DFT results

Within DFT-r2SCAN, orthorhombic Cl3SrTl [Pnma] is found to have an E_form of -2.17 eV atom⁻¹. a tetragonal BaLa2S5Zn(112) slab [I4/mcm] was studied in the study of adsorption in HSE06+D4 (starting from r²SCAN's structures), where its CO adsorption energy (HSE06+D4) equals -0.48 eV.